r²SCAN+rVV10 run on Bi2Te3 [R-3m], sheet, 2 layers finished: mean electron effective mass = 0.10 m_e
AM05 run on ZnCdSn2O6 [R3] finished: mean electron effective mass = 0.16 m_e
LDA run on monoclinic ordered In0.375Al0.375Ga0.25As [#6] finished: mean electron effective mass = 0.05 m_e
r²SCAN+D3(BJ) run on orthorhombic GaTeCl [#58] finished: mean electron effective mass = 0.48 m_e
PBE+D3 run on monoclinic ordered ZnSn0.5Ge0.5N2 [#7] finished: mean electron effective mass = 0.12 m_e
LDA run on ScInAlGaO6 [R3] finished: mean electron effective mass = 0.34 m_e
PBEsol+D3 run on LiO4I [I41/a], sheet, 3 layers finished: mean electron effective mass = 0.73 m_e
rSCAN run on orthorhombic PdK2Br3Cl [#38] finished: mean electron effective mass = 0.77 m_e
GLLB-SC run on orthorhombic BN [#42], sheet, 5 layers (remark: doubtful) finished: mean electron effective mass = 0.55 m_e
PBEsol run on tetragonal ordered In0.125Ga0.625Al0.25P [#82] finished: mean electron effective mass = 0.32 m_e
r2SCAN run on trigonal Pb2SrCs3Cl9 [#164] finished: mean electron effective mass = 0.52 m_e
r2SCAN run on triclinic ordered In0.25Ga0.75P0.75As0.25 [#1] finished: mean electron effective mass = 0.10 m_e
PBEsol run on orthorhombic ordered Sn0.25Ge0.5Si0.25O2 [#44] finished: mean electron effective mass = 0.25 m_e
PBE run on trigonal Zn4CdMgO6 [#156] finished: mean electron effective mass = 0.13 m_e
LDA run on beta-HfNI, sheet, 1 layer finished: mean electron effective mass = 0.75 m_e
PBE+D3(BJ) run on 1T-HfS2 [#164], sheet, 2 layers finished: mean electron effective mass = 0.43 m_e
PBEsol run on GaBP2 [P3m1] (remark: doubtful: the gap is so narrow that the bands may be inverted) finished: mean electron effective mass = 0.32 m_e
r²SCAN+D3(BJ) run on trigonal BiTeI [#156], sheet, 3 layers finished: mean electron effective mass = 0.32 m_e
PBEsol run on rhombohedral GaSc2LaO6 [#146] (remark: doubtful) finished: mean electron effective mass = 3.96 m_e
r2SCAN run on tetragonal ordered Mg0.5Cd0.5PbO2 [#107] finished: mean electron effective mass = 0.38 m_e
PBE+D3(BJ) run on 3R-In2ZnS4 finished: mean electron effective mass = 0.11 m_e
PBEsol run on InGaSeTe [R3m], sheet, 1 layer finished: mean electron effective mass = 0.14 m_e
PBEsol+D3 run on brucite MgH2O2 [#164], sheet, 1 layer finished: mean electron effective mass = 0.60 m_e
LDA run on monoclinic ordered BiSbS1.5Te0.5Se [#6] finished: mean electron effective mass = 0.15 m_e
PBEsol run on monoclinic ordered AlAs0.5P0.5 [#11] (remark: doubtful) finished: mean electron effective mass = 0.18 m_e
r2SCAN run on cubic ordered CaZr0.5Ti0.5O3 [#225] finished: mean electron effective mass = 0.62 m_e
r2SCAN run on triclinic ordered Zn0.5Cd2.5WN4 [#1] finished: mean electron effective mass = 0.75 m_e
r2SCAN run on trigonal Pd3P2S8 [#164], sheet, 2 layers finished: mean electron effective mass = 2.76 m_e
mBJ run on monoclinic SnSi5C6 [#8] finished: mean electron effective mass = 0.32 m_e
optB86b-vdW run on Tl2SeS [Ima2] finished: mean electron effective mass = 0.25 m_e
PBE run on triclinic ordered Ga2Te2.5S0.5 [#1] finished: mean electron effective mass = 0.17 m_e
PBE run on orthorhombic BiY3O4S2 [#38] finished: mean electron effective mass = 1.05 m_e